Crystal  Space group  System  Theory  Density of states within about 0.2 eV of the Fermi level [states/eV per atom]  Spin polarisation near the Fermi level [%]  Largest spin moment on one atom [μB]  Energy relative to the unstrained cell [meV/atom]  Uniaxial stress, positive in tension [GPa]
SnFe3Ge2  P6/mmm  -1% uniaxial strain along [11-20]  BEEF-vdW  0.890  -20.08  1.774  0.902  -1.752